Computed values

1. gaseous RuMe4, name: tetramethylruthenium: binary-encounter-Bethe (BEB) theory on Hartree-Fock orbitals with an ωB97M-V threshold (remark: not checked against measurements; Hartree-Fock's electronic state may differ from DFT's; may be too high, from the shift of the highest orbital) electron-impact total ionization cross section (TICS) at 8 eV 0.247 Å², electron-impact total ionization cross section (TICS) at 10 eV 1.45 Å², electron-impact total ionization cross section (TICS) at 12 eV 2.58 Å², electron-impact total ionization cross section (TICS) at 15 eV 4.64 Å², electron-impact total ionization cross section (TICS) at 20 eV 9.08 Å², electron-impact total ionization cross section (TICS) at 30 eV 14.9 Å²